Simulation summary

| compound | system | method | remark | reaction enthalpy at 298 K [eV] |
|---|---|---|---|---|
| reaction Rh(cod)Cp(g) + 13/2 N2H4(g) → Rh(s) + 13 HCN(g) + 15 H2(g) | cod: 1,5-cyclooctadiene | ωB97M(2) with measured sublimation enthalpies | the same calculation in ωB97M-V missed its lab check | 9.99 |
| the reaction Ni(tmeda)Cl2(g) + 5/2 SiH3N(CH3)2(g) → NiSi2(s) + tmeda(g) + 1/2 SiCl4(g) + 5/2 CH3NCH2(g) + 5 H2(g) | tmeda: tetramethylethylenediamine | ωB97M-V with measured sublimation enthalpies and rev-vdW-DF2's formation energy of the solid | this method missed its lab check | 1.76 |
| reaction 3 MoO2F2(g) + 4 CH3CH2OH(g) → Mo(s) + 2 MoOF3(g) + 8 CO(g) + 12 H2(g) | - | CCSD(T) with measured sublimation enthalpies | - | 10.54 |
| reaction Ir(MeCp)(cod)(g) + 75/2 H2O2(g) → Ir(s) + 14 CO2(g) + 47 H2O(g) | cod: 1,5-cyclooctadiene | CCSD(T) with measured sublimation enthalpies | - | -124.17 |
| the reaction Ti(C6H6)2(g) + 3 [Al(CH3)2Cl]2(g) + 9/2 H2(g) → Al3Ti(s) + 3 Al(CH3)Cl2(g) + 2 C6H6(g) + 9 CH4(g) | - | CCSD(T) with measured sublimation enthalpies and rev-vdW-DF2's formation energy of the solid | - | -2.18 |
| reaction Ru(EtCp)(dmpd)(g) + 7 N2H4(g) → Ru(s) + 14 HCN(g) + 17 H2(g) | dmpd: 2,4-dimethylpentadienyl | CCSD(T) with measured sublimation enthalpies | - | 10.69 |
| reaction 1/2 Co2(CO)8(g) + 2 SiH4(g) → CoSi2(s) + 4 CO(g) + 4 H2(g) | - | ωB97M-V with measured sublimation enthalpies and rev-vdW-DF2's formation energy of the solid | this method missed its lab check | -1.37 |
| reaction 2 Ir(C2H4)2Cp(g) + 9 AlH3(N(CH3)3)(g) → Ir2Al9(s) + 2 CpH(g) + 9 N(CH3)3(g) + 4 C2H4(g) + 25/2 H2(g) | - | ωB97M-V with measured sublimation enthalpies and rev-vdW-DF2's formation energy of the solid | this method missed its lab check | -3.97 |